Calculated properties

wurtzite ZnO (P63mc), Mg on Zn's site next to a vacancy of Zn, charge -1, spin 1/2, about Cs symmetry, nucleus: Zn with 4 O at 1.96 to 1.99 Å, 4.81 Å from the atom with the most spin, mean of 2 alike by DFT-HSE06 (remark: the isotropic part lacks core polarization) => isotropic hyperfine coupling constant of ⁶⁷Zn -1.45 MHz, ⁶⁷Zn anisotropic hyperfine constant b (A∥ = a + 2b) 0.30 MHz